First-principles data

With r²SCAN+rVV10, we obtain for one rhodium atom adsorbed on a graphene sheet a distance to the nearest C atom (at the easiest hop's saddle) of 2.11 Å, a height above the clean surface's outermost atom (at the easiest hop's saddle) of 2.12 Å, a Bader charge (at the easiest hop's saddle) of 0.27 e and a magnitude of its Hirshfeld spin moment (at the easiest hop's saddle) of 0.95 μB. With RPBE, we obtain for an isolated Mo atom on Co(0001) precovered with 1/4 monolayer of C (remark: the adatom is metastable, as it's lower once it enters or rearranges the surface; the added element's arrangement is assumed) a distance to the nearest C atom (at its lowest site) of 1.95 Å, a height above the clean surface's outermost atom (at its lowest site) of 1.38 Å, a Bader charge (at its lowest site) of 1.18 e and a magnitude of its Hirshfeld spin moment (at its lowest site) of 0.51 μB.